Computed values

* KHgC$_{2}$N$_{2}$I [Cmcm, #63], rubidium-on-potassium substitution, 1 out of 6: HISS+SOC computed widest gap near the Fermi level 3.561 eV, computed gap between filled and empty levels 3.561 eV
* HfGe3O8 [P2/m]: HSE06 computed widest gap near the Fermi level 3.483 eV, computed gap between filled and empty levels 3.483 eV